DFT results

Calculations on an H atom (neighbours Zn at 1.54 Å (which has 3 O); nearest O at 2.44 and 2.61 Å) at an O vacancy holding one H (charge -1; as H on metal; the missing O was bonded to 2 In and 2 Zn; nearest metals In at 1.7 Å, Zn at 1.8 Å, In at 2.1 Å, Zn at 2.3 Å and Ga at 3.4 Å) in a-InGaZnO4 at a low density of 5.24 g/cm³ with r2SCAN meta-GGA (remark: such values missed their lab check, which had only other elements; a learned potential made the glass; it may ionize in a larger cell; metals trap two of the electrons, and in HSE06 such forms are almost never as stable as charge +1) yield a C_Q (e²qQ/h) of ²H of 0.072 MHz and an EFG tensor asymmetry of 0.04.